Computed values

LiMn2Al (Fm-3m) was studied in DFT (r2SCAN), where its maximum local moment m_max equals 3.92 μB, its net magnetization equals 0.00 T, its unsigned degree of spin polarisation at E_F equals 0.00 % and its E(lowest non-FM order) − E(FM) equals -122 meV per magnetic atom.
Li2MnF3 (P4/mmm) was studied in hybrid DFT (HSE06), where its maximum local moment m_max equals 4.34 μB, its net magnetization equals 0.00 T and its E(lowest non-FM order) − E(FM) equals -94 meV per magnetic atom.
NbCo2 (I4/mmm) was studied in r²SCAN+rVV10, where its maximum local moment m_max equals 1.69 μB, its net magnetization equals 0.00 T, its unsigned degree of spin polarisation at E_F equals 0.00 % and its E(lowest non-FM order) − E(FM) equals -7.9 meV per magnetic atom.
VSi(BO3)2 (R-3) was studied in r²SCAN+U, where its maximum local moment m_max equals 2.33 μB, its net magnetization equals 0.00 T and its E(lowest non-FM order) − E(FM) equals -4 meV per magnetic atom.
Within DFT (r2SCAN), Ti3MoFe4 (Im-3m) is found to have a maximum local moment m_max of 2.01 μB, a net magnetization of 0.36 T and an unsigned degree of spin polarisation at E_F of 14 %.
Within DFT (r2SCAN), Ti2CuBe3 (P63/mmc) is found to have a maximum local moment m_max of 0.95 μB, a net magnetization of 0.44 T, an unsigned degree of spin polarisation at E_F of 12 % and an E(lowest non-FM order) − E(FM) of 74 meV per magnetic atom. Experiment gives TiBe1.5Cu0.5 (alloy, Fd-3m) a saturation moment per atom of 0.08 μB (from spontaneous magnetization).
Within r²SCAN+U+rVV10, BiNi3O6 (R3) is found to have a maximum local moment m_max of 1.71 μB, a net magnetization of 0.11 T, an unsigned degree of spin polarisation at E_F of 100 % and an E(lowest non-FM order) − E(FM) of -7 meV per magnetic atom.
Within hybrid DFT (HSE06), CrRuO4 (I41md) is found to have a maximum local moment m_max of 2.34 μB and a net magnetization of 0.39 T.
ordered Fe5Ge1.5Si1.5 (P-62m) was studied in DFT (r2SCAN), where its maximum local moment m_max equals 2.73 μB, its net magnetization equals 1.26 T, its unsigned degree of spin polarisation at E_F equals 45 % and its E(lowest non-FM order) − E(FM) equals 22 meV per magnetic atom.
RbBaNiIrO6 (R-3m) was studied in DFT (r2SCAN) (remark: the magnetic order is undecided), where its maximum local moment m_max equals 1.78 μB, its net magnetization equals 0.34 T and its E(lowest non-FM order) − E(FM) equals 0.0 meV per magnetic atom.
V2PtSnSb2 (Cmcm) was studied in DFT (r2SCAN), where its maximum local moment m_max equals 2.21 μB, its net magnetization equals 0.00 T, its unsigned degree of spin polarisation at E_F equals 0.00 % and its E(lowest non-FM order) − E(FM) equals -187 meV per magnetic atom.
Sr2N3H (I41md) was studied in DFT (r2SCAN), where its maximum local moment m_max equals 0.27 μB, its net magnetization equals 0.00 T and its E(lowest non-FM order) − E(FM) equals -81 meV per magnetic atom.
Cr3Rh5 (Amm2) was studied in DFT (r2SCAN), where its maximum local moment m_max equals 2.80 μB, its net magnetization equals 0.19 T, its unsigned degree of spin polarisation at E_F equals 10 % and its E(lowest non-FM order) − E(FM) equals -261 meV per magnetic atom.
Within r²SCAN+rVV10, ZnNi3S4 (P3m1) is found to have a maximum local moment m_max of 1.30 μB, a net magnetization of 0.00 T and an unsigned degree of spin polarisation at E_F of 0.00 %.
Co2SiO4 (Fddd) was studied in DFT (r2SCAN), where its maximum local moment m_max equals 2.52 μB, its net magnetization equals 0.00 T and its E(lowest non-FM order) − E(FM) equals -12 meV per magnetic atom. When Co2SiO4 (olivine, Pnma) is measured, the ordered moment is 3.37 μB (single crystal, for Co, 2.5 K, Co2 site (x,1/4,z), total moment, single-crystal neutron diffraction).
TaFe2Rh (P3m1) was studied in DFT (r2SCAN) (remark: the magnetic order is undecided), where its maximum local moment m_max equals 2.67 μB, its net magnetization equals 0.00 T, its unsigned degree of spin polarisation at E_F equals 0.00 % and its E(lowest non-FM order) − E(FM) equals -33 meV per magnetic atom.
Cd3Cr9AsS15 (Pm) was studied in DFT (r2SCAN), where its maximum local moment m_max equals 2.97 μB, its net magnetization equals 0.58 T and its E(lowest non-FM order) − E(FM) equals 8 meV per magnetic atom.
Within DFT (r2SCAN), GdIrO3 (P21/c) is found to have a maximum local moment m_max of 6.86 μB, a net magnetization of 0.00 T and an E(lowest non-FM order) − E(FM) of -3.9 meV per magnetic atom.
Ti7MnAl24 (Pm-3m) was studied in DFT (r2SCAN), where its maximum local moment m_max equals 3.47 μB, its net magnetization equals 0.11 T, its unsigned degree of spin polarisation at E_F equals 2 % and its E(lowest non-FM order) − E(FM) equals 44 meV per magnetic atom.
Within r²SCAN+rVV10, CrSiTeO7 (P21) (remark: the magnetic order is undecided) is found to have a maximum local moment m_max of 1.57 μB, a net magnetization of 0.19 T and an E(lowest non-FM order) − E(FM) of 0.0 meV per magnetic atom.
Within r²SCAN+U, CuPdO2 (I41/amd) is found to have a maximum local moment m_max of 0.60 μB, a net magnetization of 0.00 T and an E(lowest non-FM order) − E(FM) of -13.7 meV per magnetic atom.
DyNiPtO4 (P1) was studied in r²SCAN+U (remark: 4f moments left out), where its maximum local moment m_max equals 1.67 μB, its net magnetization equals 0.03 T, its unsigned degree of spin polarisation at E_F equals 35 % and its E(lowest non-FM order) − E(FM) equals -11 meV per magnetic atom.
Within r²SCAN+U, LaNi2O3(NO2) (P21) is found to have a maximum local moment m_max of 1.66 μB, a net magnetization of 0.00 T and an E(lowest non-FM order) − E(FM) of -90 meV per magnetic atom.
Within r²SCAN+rVV10, Mn2Zn3Sb4 (Pm) (remark: the magnetic order is undecided) is found to have a maximum local moment m_max of 4.25 μB, a net magnetization of 0.44 T, an unsigned degree of spin polarisation at E_F of 10 % and an E(lowest non-FM order) − E(FM) of 0.0 meV per magnetic atom.
AlTiSe3 (Pnma) was studied in r²SCAN+rVV10 (remark: the magnetic order is undecided), where its maximum local moment m_max equals 0.79 μB, its net magnetization equals 0.10 T, its unsigned degree of spin polarisation at E_F equals 100 % and its E(lowest non-FM order) − E(FM) equals 1 meV per magnetic atom.
Ba3Mn2As2Te2 (R-3m) was studied in hybrid DFT (HSE06), where its maximum local moment m_max equals 4.39 μB, its net magnetization equals 0.00 T and its E(lowest non-FM order) − E(FM) equals -140 meV per magnetic atom.
Within DFT (r2SCAN), Cs3PrN2 (Cmcm) (remark: 4f moments left out; the magnetic order is undecided) is found to have a maximum local moment m_max of 0.15 μB, a net magnetization of 0.02 T and an unsigned degree of spin polarisation at E_F of 40 %.
Heusler Pd2MnAl (Fm-3m) was studied in DFT (r2SCAN) (remark: the magnetic order is undecided), where its maximum local moment m_max equals 4.07 μB, its net magnetization equals 0.88 T, its unsigned degree of spin polarisation at E_F equals 19 % and its E(lowest non-FM order) − E(FM) equals 0.0 meV per magnetic atom. Experiment gives Pd2MnAl (cubic, Pm-3m) an ordered moment of 4.4 μB (for Mn, 4.2 K).
W2Co3Si Laves phase was studied in DFT (r2SCAN) (remark: the magnetic order is undecided), where its maximum local moment m_max equals 0.22 μB, its net magnetization equals 0.13 T, its unsigned degree of spin polarisation at E_F equals 18 % and its E(lowest non-FM order) − E(FM) equals 3 meV per magnetic atom.
Fe3In2O6 (P-1) was studied in r²SCAN+U, where its maximum local moment m_max equals 3.40 μB, its net magnetization equals 0.00 T and its E(lowest non-FM order) − E(FM) equals -14 meV per magnetic atom.
CaCuMgVSe4 (R3m) was studied in DFT (r2SCAN) (remark: the magnetic order is undecided), where its maximum local moment m_max equals 2.16 μB, its net magnetization equals 0.15 T, its unsigned degree of spin polarisation at E_F equals 74 % and its E(lowest non-FM order) − E(FM) equals 0.0 meV per magnetic atom.
Within DFT (r2SCAN), CaLa2IrO6 (R-3) (remark: the magnetic order is undecided) is found to have a maximum local moment m_max of 0.49 μB, a net magnetization of 0.08 T and an E(lowest non-FM order) − E(FM) of 0.0 meV per magnetic atom.